Calculated properties

Task: estimate the TASK on r²SCAN geometries result for GaAs (F-43m) with 6.25% of the Ga atoms replaced by Hf (1.4×10²¹ cm⁻³) (periodic array of neutral dopants, at the undoped r2SCAN lattice, no spin-orbit coupling) (remark: not checked against measurements).
Answer: mean energy of the lowest Hf d resonance in the minority spin channel of the conduction band relative to the VBM 2.73 eV, bottom of the lowest minority-spin Hf d level in the conduction band, above the valence band edge 2.24 eV, top of the lowest Hf d level for minority spin inside the conduction band, VBM-referenced 3.18 eV, occupancy of the lowest Hf d level in the conduction band, minority spin 0.0 % and share on Hf of the lowest minority-spin Hf d level in the conduction band 37 %